First-principles data

diamond(100)-(2×1):H (one H on each dimer atom) with 3.0 HF/nm² adsorbed, simulation cell with a 1.01 nm² cross-section parallel to the surface by r²SCAN+rVV10 (remark: a rebuilt layer, which a real surface needn't reach; this method missed its lab check on level shifts) -> vacuum level shift relative to the unmodified surface, referenced to the electrostatic potential deep in the slab 0.77 eV
21.7 O per nm² adsorbed on fully H-capped Ge(111) (one H on every topmost Ge), simulation cell with a 1.25 nm² cross-section parallel to the surface by RPBE//r²SCAN+rVV10 (remark: a rebuilt layer, which a real surface needn't reach; r2SCAN+rVV10 missed its lab check on level shifts) -> vacuum level shift relative to the unmodified surface, referenced to the electrostatic potential deep in the slab 1.34 eV